Simulation summary

Q: What does PET-OMat-S (machine-learned potential) give for tetragonal Ni₄Pd₄Pt [I4/mmm]?
A: The atomic volume is 13 A^3/atom.

Q: What does HSEsol give for Au at the Cu position in tetragonal CuRhSi₂Zr [I4̄m2] (site fraction 1/5)?
A: The density of states within about 0.4 eV of the Fermi energy is 0.338 states/eV per atom.

Task: estimate the EAM (force field) result for tetragonal AlMoTaW [I4/mmm] (remark: doubtful: it relaxed to a cell whose proportions differ from the given one's by over 8%).
Answer: G_VRH 73.34 GPa, VRH Young's modulus 193.4 GPa, ω_max(Γ) of the simulation cell 266.3 1/cm, Poisson's ratio (Voigt–Reuss–Hill average) 0.319, polycrystalline longitudinal elastic wave velocity v_l 4.768 km/s and polycrystalline shear wave velocity 2.461 km/s

Task: estimate the TASK result for a (101̄0)-oriented film of Ca₂Ga₆Y (t_film ≈ 13 Å, surface ∥ parent {11-20}_hex, Cd replacing the outermost Ca).
Answer: work function Φ 4.5 eV